DFT results

In3Al2P3N2 in R3m / PET-OMat-S+D3(BJ) (machine-learned potential) / bulk modulus B: 85 GPa
AlIn3Se8 in Cm / PBEsol+D3(BJ) / electron band mass: 0.15 m0
Ti3CuAl2 in P4/mmm / DFT (PBEsol) / density of states within about 0.2 eV of the Fermi energy: 0.820 states/eV per atom / arithmetic mean of the Voigt and Reuss shear moduli: 66.71 GPa / aggregate Young's modulus Y (VRH): 170.4 GPa / C11: 194.2 GPa / C12: 79.89 GPa / C13: 107.0 GPa
V2Fe in Cmcm, in the unit cell of Ti2Fe / OFR2 (remark: doubtful) / density of states within about 0.2 eV of the Fermi energy: 0.968 states/eV per atom / spin polarization around the Fermi energy: 35.34 % / maximum local spin moment: 1.737 μB
Ni2AlSi2 in P-3m1 / r²SCAN+rVV10 / volume per atom: 12 Å^3/atom
LiNi4Sb in F-43m / DFT (r2SCAN) / formation energy: -0.1 eV/atom
SrCa2O3 in P-3m1 / MACE-MPA-0+D3(BJ) (machine-learned potential) / volume per atom: 15 Å^3/atom
Sr2C3 in Pnnm / hybrid DFT (HSE06) / calculated minimum direct band gap: 2.358 eV
C15 Be2Cu / HISS+SOC / calculated electronic band gap: 0.0 eV
CdZn4SeTe4 in Imm2 / DD-r²SCANH+SOC / calculated electronic band gap: 2.0 eV
Lu3GeS2 in P-3m1 / PET-OMAD-S (machine-learned potential) / volume per atom: 20 Å^3/atom
LiBa2AgP2 in P-6m2 / DFT (PBEsol) / θD from elastic constants: 294.2 K